## Hf-Pt-Zn compound Hf4PtZn in C2/m
LDA results
mean radius of the first coordination shell around the hafnium site: 3.064 Å

## Hf2N2O in Cc
PBE results
mean radius of the first coordination shell around the hafnium site: 2.168 Å